Calculated properties

Calculations on hexagonal Mo2Os2N in P-6m2, hexagonal with r²SCAN, with independent particles yield a film extinction coefficient at 365 nm of 3.97 and a real part of the film's complex refractive index at 365 nm of 4.15. With r²SCAN with the gap of HSE06, with independent particles, we obtain for monoclinic BiIr2SbS2 in P2_1, monoclinic a film extinction coefficient at 365 nm of 2.24 and a real part of the film's complex refractive index at 365 nm of 3.93. Calculations on rhombohedral NiPd3O6 in R3, rhombohedral with r²SCAN+U with the gap of HSE06, with independent particles yield a film extinction coefficient at 365 nm of 1.96 and a real part of the film's complex refractive index at 365 nm of 3.55. Calculations on Hf4Ni4Ga2SbAs in I-42m with r²SCAN with the gap of HSE06, with independent particles yield a film extinction coefficient at 365 nm of 2.57 and a real part of the film's complex refractive index at 365 nm of 4.13.